First-principles data

We ran GGA-PBEsol on Bi₄O₄TeS (space group Cmmm, orthorhombic) and found that its enthalpy of formation is -0.99 eV/atom.

We ran r2SCAN meta-GGA on TiTa2NbC4 (space group P4/mmm) and found that its enthalpy of formation is -0.84 eV/atom.